Calculated properties

Calculations on orthorhombic InS (space group Pnnm) with HSEsol yield a clamped-ion dielectric permittivity ε(∞) of 7.88, a minimum optical phonon frequency at q = 0 of 43 cm-1 and a maximum zone-center phonon frequency with LO-TO splitting of 348 cm-1. With HSE06, we obtain for stannite-type CuGaS4Zn2 a clamped-ion dielectric permittivity ε(∞) of 5.63, a minimum optical phonon frequency at q = 0 of 86 cm-1 and a maximum zone-center phonon frequency with LO-TO splitting of 383 cm-1. With r2SCANh, we obtain for As2La4O9 (space group P1) a clamped-ion dielectric permittivity ε(∞) of 3.29, a minimum optical phonon frequency at q = 0 of 71 cm-1 and a maximum zone-center phonon frequency with LO-TO splitting of 781 cm-1. Calculations on wurtzstannite copper zinc silicon selenide with r2SCANh yield a clamped-ion dielectric permittivity ε(∞) of 7.17, a minimum optical phonon frequency at q = 0 of 49 cm-1 and a maximum zone-center phonon frequency with LO-TO splitting of 439 cm-1. Calculations on SrNi4O8 (space group R-3m) with HSE06, on the structure from r2SCAN+U yield a clamped-ion dielectric permittivity ε(∞) of 5.83. Calculations on La2Bi4O9 (space group C2) with r2SCAN yield a clamped-ion dielectric permittivity ε(∞) of 5.50, a minimum optical phonon frequency at q = 0 of 58 cm-1, a maximum zone-center phonon frequency with LO-TO splitting of 601 cm-1 and a mean polar phonon frequency of 92 cm-1. With r2SCAN, we obtain for zinc silicate (Zn2SiO4) (space group Pbca) a clamped-ion dielectric permittivity ε(∞) of 3.19, a lowest optical phonon frequency of 58 cm-1, a maximum zone-center phonon frequency with LO-TO splitting of 1005 cm-1 and an inverse effective dielectric constant (1/ε∞ − 1/ε_0) of 0.1893. Calculations on cryptomelane KMn6O12 (space group I4/m) with HSE06, on the structure from r2SCAN+U yield a clamped-ion dielectric permittivity ε(∞) of 6.08. Calculations on Mg2CoTa2O8 (space group C2/c) with HSE06, on the structure from r2SCAN yield a clamped-ion dielectric permittivity ε(∞) of 3.90. Calculations on monoclinic rubidium molybdate with r2SCANh yield a clamped-ion dielectric permittivity ε(∞) of 2.56, a minimum optical phonon frequency at q = 0 of 43 cm-1 and a maximum zone-center phonon frequency with LO-TO splitting of 926 cm-1. With HSE06, on the structure from r2SCAN, we obtain for rhombohedral BFO a clamped-ion dielectric permittivity ε(∞) of 6.31. With HSE06, we obtain for tetragonal barium tungstate a clamped-ion dielectric permittivity ε(∞) of 3.13, a minimum optical phonon frequency at q = 0 of 65 cm-1 and a maximum zone-center phonon frequency with LO-TO splitting of 960 cm-1. Calculations on Mn3Nb6O11 (space group P-3m1) with HSE06, on the structure from r2SCAN+U yield a clamped-ion dielectric permittivity ε(∞) of 6.84. With r2SCANh, we obtain for hexagonal barium titanium oxide a clamped-ion dielectric permittivity ε(∞) of 5.10, a minimum optical phonon frequency at q = 0 of -123 cm-1 and a maximum zone-center phonon frequency with LO-TO splitting of 793 cm-1. When BaTiO3 (P4mm) is measured, the electronic permittivity is 5.8 (from n squared). Calculations on Li2MnSe4Sn (space group I-4) with HSE06, on the structure from r2SCAN yield a clamped-ion dielectric permittivity ε(∞) of 5.10. Calculations on wolframite-type magnesium tungsten oxide (space group P2/c) with r2SCAN+U yield a clamped-ion dielectric permittivity ε(∞) of 4.06, a lowest optical phonon frequency of 101 cm-1, a maximum zone-center phonon frequency with LO-TO splitting of 924 cm-1, a greatest of the three principal refractive indices of 2.13 and a largest principal component of the Born dynamical charge on tungsten of 7.31 e. With PBE0, we obtain for CaHf4O12Sr3 (space group Pm) a clamped-ion dielectric permittivity ε(∞) of 3.86, a minimum optical phonon frequency at q = 0 of 89 cm-1 and a maximum zone-center phonon frequency with LO-TO splitting of 812 cm-1. Calculations on scheelite-type lithium gadolinium molybdate (space group I-4) with HSE06, on the structure from r2SCAN+U yield a clamped-ion dielectric permittivity ε(∞) of 3.91. With r2SCAN0, we obtain for xenotime yttrium orthophosphate a clamped-ion dielectric permittivity ε(∞) of 2.91, a minimum optical phonon frequency at q = 0 of 122 cm-1 and a maximum zone-center phonon frequency with LO-TO splitting of 1229 cm-1. With r2SCANh, we obtain for AsCa4Cl5 (space group Cmmm) a clamped-ion dielectric permittivity ε(∞) of 3.38, a minimum optical phonon frequency at q = 0 of 66 cm-1 and a maximum zone-center phonon frequency with LO-TO splitting of 324 cm-1. With r2SCAN, we obtain for Ba6O8Zr (space group Fm-3m) a clamped-ion dielectric permittivity ε(∞) of 3.67, a lowest optical phonon frequency of 26 cm-1 and a maximum zone-center phonon frequency with LO-TO splitting of 544 cm-1. Calculations on magnesium tantalate (MgTa2O6) (space group P42/mnm) with r2SCANh yield a clamped-ion dielectric permittivity ε(∞) of 4.45, a minimum optical phonon frequency at q = 0 of 27 cm-1 and a maximum zone-center phonon frequency with LO-TO splitting of 906 cm-1. Calculations on langasite-type Ga5La3O14Zr with r2SCAN yield a clamped-ion dielectric permittivity ε(∞) of 3.86, a minimum optical phonon frequency at q = 0 of 29 cm-1, a maximum zone-center phonon frequency with LO-TO splitting of 752 cm-1 and a mean polar phonon frequency of 39 cm-1. With r2SCAN+U, we obtain for Zn2WO4 (space group C2/c) a clamped-ion dielectric permittivity ε(∞) of 6.33, a lowest optical phonon frequency of 72 cm-1, a maximum zone-center phonon frequency with LO-TO splitting of 878 cm-1, a greatest of the three principal refractive indices of 2.66 and a largest principal component of the Born dynamical charge on tungsten of 8.04 e. With r2SCAN, we obtain for Ca2PbO4 (space group Pbam) a clamped-ion dielectric permittivity ε(∞) of 4.27, a minimum optical phonon frequency at q = 0 of 77 cm-1, a maximum zone-center phonon frequency with LO-TO splitting of 580 cm-1, a frequency of the softest polar mode of 84 cm-1 and a static birefringence Δn(0) of 0.413. Calculations on AgO8V3 (space group P21/m) with r2SCAN yield a clamped-ion dielectric permittivity ε(∞) of 6.14, a minimum optical phonon frequency at q = 0 of -24 cm-1 and a maximum zone-center phonon frequency with LO-TO splitting of 1018 cm-1. Calculations on strontium zinc oxide (SrZnO2) (space group Pmc21) with HSE06 yield a clamped-ion dielectric permittivity ε(∞) of 3.52, a minimum optical phonon frequency at q = 0 of 107 cm-1 and a maximum zone-center phonon frequency with LO-TO splitting of 621 cm-1. Calculations on B3Bi2Na3O9 (space group P21/c) with r2SCANh yield a clamped-ion dielectric permittivity ε(∞) of 3.28, a minimum optical phonon frequency at q = 0 of 40 cm-1 and a maximum zone-center phonon frequency with LO-TO splitting of 1403 cm-1. With r2SCAN0, we obtain for barium zincate (BaZnO2) (space group P3121) a clamped-ion dielectric permittivity ε(∞) of 3.45, a minimum optical phonon frequency at q = 0 of 79 cm-1 and a maximum zone-center phonon frequency with LO-TO splitting of 657 cm-1. Calculations on Ag2BeS4Si (space group I-4) with r2SCANh yield a clamped-ion dielectric permittivity ε(∞) of 5.54, a minimum optical phonon frequency at q = 0 of 41 cm-1 and a maximum zone-center phonon frequency with LO-TO splitting of 578 cm-1. Calculations on Mg3Nb2O8 (space group I41/a) with r2SCAN yield a clamped-ion dielectric permittivity ε(∞) of 4.02, a minimum optical phonon frequency at q = 0 of 58 cm-1 and a maximum zone-center phonon frequency with LO-TO splitting of 869 cm-1. Calculations on zincblende beryllium sulphide (space group F-43m) with r2SCAN yield a clamped-ion dielectric permittivity ε(∞) of 4.94, a minimum optical phonon frequency at q = 0 of 564 cm-1 and a maximum zone-center phonon frequency with LO-TO splitting of 674 cm-1.